Computed values

HSE06 ΔSCF on r²SCAN geometries gives a Zn atom (neighbours O at 2.01, 2.02 and 2.06 Å; H at 1.69 Å; nearest metal Zn at 2.88 Å; 1.69 Å from the defect) at an O vacancy holding one H (charge +1; as H on metal; the missing O was bonded to 1 Ga and 3 Zn; nearest metals Zn at 1.8 Å, Zn at 1.8 Å, Zn at 2.7 Å, Zn at 2.9 Å and Ga at 2.9 Å) in non-crystalline In–Ga–Zn oxide with [In]:[Ga]:[Zn] = 1:3:6 (remark: not checked against measurements; a learned potential made the glass; includes a lasting rearrangement of the glass; without the cell's charged background, about 0.2 eV higher per unit of positive charge) a zinc 2p core-level binding energy minus its mean value in the film without defects of 0.46 eV.
DFT (r2SCAN) gives an O atom (bonded to 2 In and 2 Zn at 1.91 to 2.20 Å) in non-crystalline In–Ga–Zn oxide with [In]:[Ga]:[Zn] = 3:1:1 (no defects, quench #8) (remark: such values missed their lab check; a learned potential made the glass) a ¹⁷O QCC (C_Q) of 2.74 MHz and a η_Q of 0.68.
DFT-PBEsol predicts that the band of the rock of NH2 bonded to Hf (one mode per cell) at the reacting site after the step O-HfCl3* + NH3 → O-HfCl2(NH2)* + HCl (earlier: HfCl4 binds at O-H and loses Cl as HCl) on α-cristobalite SiO2(101) surface with 4.9 single silanol groups per nm² (cell covering 1.6 square nanometres) (remark: not checked against measurements; another conformer than in r2SCAN+rVV10; the product may have lower forms; rough, from few k-points) has an absolute IR intensity A per cell (E ∥ surface, both directions summed) of 68 km/mol.
DD-PBE0 on HSE06 geometries gives a nearest-neighbor O(i)–Zr(In) pair in cubic In2O3 (0 charge state, spin-1/2, at the In site with 6 O neighbors at an average distance of 2.19 Å, near-C1 symmetry) (remark: this charge is never the stable one) a total indium spin population of -0.01 electrons, a total oxygen spin population of 1.03 electrons and a total zirconium spin population of -0.02 electrons.
DFT (r2SCAN) predicts that S(i) diffusion in AlRh (Pm-3m, no. 221) (highest saddle point along the three-dimensional migration path, S adjacent to 4 Al and 2 Rh) has a lower local-mode energy ħω_⊥ of sulfur transverse to the path (frozen host) of 55 meV and a ħω of S (stiffer of two modes perpendicular to the path, fixed host) of 67 meV.
HSE06 ΔSCF on r²SCAN+rVV10 geometries gives an O atom (in C10H14IrO4; bonded to C; accepting 2 H bonds from O) of the adsorbed product of the step O-H* + Ir(acac)3 → O-Ir(acac)2* + Hacac on hydroxylated α-Al2O3(0001), with 15.3 bridging OH per nm² (coverage 0.73 per nm²) (remark: its lab check passed, but had no case like this; the product may have lower forms) an O 1s binding energy shift relative to the substrate peak of 0.26 eV.
RPBE at r²SCAN's lattice gives a nearest-neighbor N(O)–N(O) pair in β-Ga2O3 (C2/m, no. 12) (charge +2, at a 3-fold site of O, Ci symmetry, local vibrational mode: the only one, mainly a stretch of N-N) (remark: its lab check passed, but had no case like this) a harmonic vibrational wavenumber of 1522 cm^-1.
PBEsol ΔSCF on r²SCAN+rVV10 geometries predicts that a surface Ru atom (bonded to H and 9 Ru; level with the adsorbate-free surface's top heavy atom) beside intact adsorbed (3-aminopropyl)triethoxysilane on Ru(0001) (clean surface) (0.63 nm⁻² coverage) (remark: its lab check passed, but had no case like this) has a binding energy of the Ru 3d5/2 photoemission line (zero at the Fermi level, calibrated using one measured line) of 279.69 eV and a Ru 3d5/2 binding energy shift relative to the substrate peak of -0.30 eV.
r²SCAN on HSE06 geometries predicts that Al on Zr's site next to Al on Zr's site in HfZrO4 (Pc) (polar orthorhombic phase, Hf and Zr in alternate (001) planes, charge -1, spin 1/2, about C1 symmetry, nucleus: Hf with 7 O at 2.06 to 2.33 Å, 3.48 Å from the atom with the most spin) (remark: this charge is never the stable one; the isotropic part lacks core polarization) has an isotropic hyperfine coupling constant of ¹⁷⁷Hf of -5.50 MHz and an axial part (A∥ − A_iso)/2 of the ¹⁷⁷Hf hyperfine tensor of 0.29 MHz.
r²SCAN+rVV10//rev-vdW-DF2 gives SiH2I adsorbate on delta-Ni2Si(100) indexed with b < a < c, Ni termination, precovered with PF3 at 2.9 nm⁻² (1.05 nm² of surface per periodic cell) (remark: the same calculation in rev-vdW-DF2 missed its lab check on clean surfaces; the layer rearranges into a higher form than its reference, and a lower one may exist) a formation energy (gas-phase references: SiH4, HI, H2) of -2.76 eV.
PBEsol on r²SCAN geometries gives Ir migration by the vacancy mechanism in ZrSi2 (Cmcm) (on Zr's site, paired with a vacancy of Zr, axes c < a < b) (remark: the same calculation in r2SCAN missed its lab check; an upper bound) an activation energy of diffusion at a fixed vacancy concentration of 3.71 eV.
RPBE//rev-vdW-DF2 predicts that an adlayer of EtCp on Al-terminated NiAl(100) (1.49 nm² of surface per periodic cell) (remark: not checked against measurements) has an E_form per adsorbate (mean, 4.7 nm⁻², reference states CH4(g), H2(g)) of 8.61 eV.
r²SCAN+rVV10//rev-vdW-DF2 gives decomposition of adsorbed CHC(C)NCCHN to adsorbed CHC(C)N and adsorbed CCHN on Co/Si-terminated CoSi2(110) (remark: not checked against measurements) an energy of reaction with all species adsorbed separately of -1.14 eV.
HSE06 ΔSCF on r²SCAN+rVV10 geometries gives an N atom (in C7H18NSi, which has no bond to the surface; bonded to H, 2 C and Si; donating an H bond to O) of reacted trimethyl(pyrrolidino)silane (turned into C7H18NSi (with H from the slab, with no bond to the surface)) on anatase TiO2(001) hydroxylated to 4.7 terminal OH groups/nm² (0.78 nm⁻² coverage) (remark: not checked against measurements; the real surface's full reconstruction is left out; other products may be lower) a core-level N 1s binding-energy shift (relative to N bonded to 2 C and Si in gaseous SiMe3(NC4H8)) of 3.09 eV.
HSE06 ΔSCF on r²SCAN geometries gives an O atom (neighbours Zn at 2.02 Å (which has 4 O), In at 2.17 Å (5 O), In at 2.20 Å (5 O), In at 2.43 Å (6 O)) in amorphous In-Zn oxide (In:Zn = 2:1) (defect-free, quenched sample 4) (remark: not checked against measurements; a learned potential made the glass) an oxygen 1s core-level binding energy minus its mean value in the film without defects of -0.36 eV.
r²SCAN+rVV10 gives Sc-doped polar orthorhombic Hf0.75Zr0.25O2 (Pca2₁) with Sc on 6.25% of cation sites and charge-compensating vacancies on 1.56% of O sites (stress-free, one Hf23Zr7Sc2O63 SQS, most favourable unconstrained ferroelectric reversal path identified in a cell of 32 f.u.) a volume per cation site at the transition state of 33.04 Å³ and a theoretical energy band gap (at the transition state) of 3.94 eV.